compound  symmetry  system  method  result  lab value
BaFeCoAs₂  I-4m2, tetragonal  (001) biaxial strain, ε = -1%  DFT (PBE)  a-axis lattice constant 3.882 angstrom; cell parameter along the c axis 13.04 angstrom; ρ 6.791 g/cc; average nearest-neighbour interatomic distance 2.533 angstrom; d_min(Fe–first shell) 2.317 angstrom; longest Fe–neighbour distance in the first coordination sphere 2.317 angstrom  -
SrTiO₃ (STO)  Amm2, orthorhombic  -  WC  calculated VBM–CBM gap 1.9 eV  SrTiO3 (perovskite): band gap 3.2 eV (approximate value)
InCu₂GaO₄  P-3m1, trigonal  -  DFT (PBEsol)  softest optical mode frequency at q = 0 (negative if unstable) 41.25 1/cm  -
ZnGeN2  P3m1  -  PET-OMat-S (machine-learned potential)  softest optical mode frequency at q = 0 (negative if unstable) 121.7 1/cm  -